* LiMnCrF6 (space group P-31c): r²SCAN+U shifted to the HSE06 gap onset of direct absorption at 1 per μm 5.01 eV, calculated onset above band gap 0.04 eV, onset of direct absorption at 10 per μm 5.08 eV, direct absorption at 589 nm 0.00 per μm, efficiency of an ideal solar cell 0.5 μm thick by direct absorption 0.0 %
* MgNiVO9P2 (space group Pnma, #62): r²SCAN+U energy above hull 31 meV/atom, density 3.56 g/cm³
* In2Mg2CaBa (space group P-3m1, #164): r2SCAN states at the Fermi level 0.48 per eV per atom
* AlSe (space group C2/m): r²SCAN+rVV10 mean Bader basin volume (Al) 8.9 Å³, mean Bader basin volume (Se) 38.6 Å³
* GaAgCoLa2 (space group P21/m, #11): r2SCAN magnetisation 0.076 T, spin polarisation at Fermi level 2 %
* Ir3PuB2 (space group P6/mmm, #191): r2SCAN elastic constant (C11) 436 GPa, elastic constant (C12) 164 GPa, elastic constant (C13) 165 GPa, elastic constant (C33) 501 GPa, elastic constant (C44) 150 GPa
* SnK6I8 (space group Fm-3m, #225): r²SCAN+rVV10 distance to the next valence band 0.91 eV
* Pd3Mg (space group P63/mmc, #194): r2SCAN field gradient Vzz (Mg) -0.02 ×10²¹ V/m², field gradient Vzz (Pd) -1.49 ×10²¹ V/m², field gradient's asymmetry (Pd) 0.03, quadrupole coupling size (Pd) 23.7 MHz, highest NQR line (Pd) 7.11 MHz
* KVOF3 (space group C2/m): r²SCAN+U gap slope with pressure -0.1 meV/GPa, calculated gap slope with log volume 0.00 eV, calculated least direct gap slope with log volume -0.04 eV, log moment slope with log volume 0.04, hydrostatic bulk modulus 33.8 GPa
* IrPd3Te8 (space group C2/m, #12): r²SCAN+rVV10 electrons per atom (filled shells, Pd 4d) 9.1, band centre from the Fermi level (filled shells, Pd 4d) -3.82 eV, electrons per atom (filled shells, Ir 5d) 8.1, band centre from the Fermi level (filled shells, Ir 5d) -3.02 eV, electrons per atom (filled shells, Te 5s) 1.9, band centre from the Fermi level (filled shells, Te 5s) -11.70 eV
* Au14CrSb (space group Amm2, #38): r2SCAN mean Bader basin volume (Cr) 11.8 Å³, mean Bader basin volume (Au) 18.2 Å³, mean Bader basin volume (Sb) 19.1 Å³
* GaRuCoTa (space group F-43m, #216): r2SCAN electrons per atom (filled shells, Ta 5d) 3.9, band centre from the Fermi level (filled shells, Ta 5d) -3.36 eV, electrons per atom (filled shells, Co 3d) 7.8, band centre from the Fermi level (filled shells, Co 3d) -2.52 eV, electrons per atom (filled shells, Ru 4d) 7.4, band centre from the Fermi level (filled shells, Ru 4d) -3.02 eV
* Ca6Ag5Sb (space group Immm): r2SCAN states at the Fermi level 0.44 per eV per atom
* Pr(OH)3 (space group P63/m): r²SCAN shifted to the HSE06 gap (remark: 4f levels left out) onset of direct absorption at 1 per μm 5.45 eV, calculated onset above band gap 0.06 eV, onset of direct absorption at 10 per μm 6.51 eV, direct absorption at 589 nm 0.00 per μm, efficiency of an ideal solar cell 0.5 μm thick by direct absorption 0.0 %
* Au2Pd6Hf (space group P42/mnm, #136): r2SCAN electrons per atom (filled shells, Hf 5d) 2.7, band centre from the Fermi level (filled shells, Hf 5d) -3.48 eV, electrons per atom (filled shells, Pd 4d) 9.3, band centre from the Fermi level (filled shells, Pd 4d) -2.60 eV, electrons per atom (filled shells, Au 5d) 9.6, band centre from the Fermi level (filled shells, Au 5d) -4.66 eV
* Mn4HfB2 (space group Cmmm, #65): r2SCAN mean Bader charge (Hf) 1.75 e, mean Bader charge (Mn) 0.13 e, mean Bader charge (B) -1.15 e